DFT results

| formula | space group | system | theory | remark | result |
|---|---|---|---|---|---|
| cubic nickel monoaluminide (NiAl) | Pm-3m | Bi at the Ni position (Bi_{Ni}) | r²SCAN | not checked against measurements; may not be converged with the cell's size | defect formation energy of dissolved Bi, chemical potentials fixed by bulk Bi and bulk Ni 5.68 eV |
| cubic AlOs | Pm-3m | P in an interstitial position (P_{i}), most stable site, P next to 2 Al and 4 Os, P taken from P2 gas | PBEsol on rescaled r²SCAN geometries | not checked against measurements | heat of solution without zero-point correction 2.44 eV; E_sol incl. r2SCAN ZPE 2.51 eV |
| ZrC | Fm-3m | In on C's site, rich limits set by the pure elements or spontaneous vacancies, ignoring other compounds | optB86b-vdW on r²SCAN geometries | not checked against measurements | solution energy of In under Zr-rich conditions, relative to bulk In 4.39 eV; solution energy of In under C-rich conditions, relative to bulk In 5.57 eV |
| orthorhombic rhodium silicide (RhSi) | Pnma | Ca at the Rh position (Ca_{Rh}), rich limits set by the pure elements or spontaneous vacancies, ignoring other compounds | optB86b-vdW on r²SCAN geometries | not checked against measurements | solution energy of Ca under Rh-rich conditions, relative to bulk Ca 3.08 eV; solution energy of Ca under Si-rich conditions, relative to bulk Ca 1.51 eV |
| hexagonal niobium disilicide (NbSi2) | P6_222 | K at the Nb position (K_{Nb}) | RPBE on r²SCAN geometries | not checked against measurements | defect formation energy of dissolved K, chemical potentials fixed by bulk K and bulk Nb 7.17 eV |
| non-crystalline GeSe2 | - | one HCl molecule, at one cell's lowest site, centred 3.35 Å from the nearest atom of the undisturbed glass, closest contact H to Se 2.35 Å | r²SCAN on r²SCAN+rVV10 geometries | not checked against measurements; a learned potential made the glass | insertion energy (from the gas phase, negative when bound) -0.10 eV |
| Au interstitial in a-Si3N4 | - | charge -1, Fermi level at mid-gap, mean over cells' lowest sites | DD-PBE0 on r²SCAN geometries | not checked against measurements; a learned potential made the glass; the guest binds to a flaw of the glass in some cells | insertion energy relative to an isolated Au atom -0.59 eV |
| orthorhombic dinickel silicide (Ni2Si) | Pnma | La at the Si position (La_{Si}) | RPBE on r²SCAN geometries | not checked against measurements | defect formation energy of dissolved La, chemical potentials fixed by bulk La and bulk Si 3.17 eV |